Simulation summary

Compound; Case; Functional; Remark; Zero-point energy difference (gas − solid) [kJ mol⁻¹]
sublimation 1/4 Zn4(C5H9O2)4(Et)4(s) → ZnC7H14O2(g) (C5H9O2 has SMILES [O-]CC1CCCO1); I41/a molecular crystal with 2 formula units in the primitive unit cell; rev-vdW-DF2; this method missed its lab check on differences between like compounds; -1.4
solid Hg(S2CNMe2)2; C2/c molecular crystal with 2 formula units in the primitive unit cell; rev-vdW-DF2; this method missed its lab check on differences between like compounds; -3.7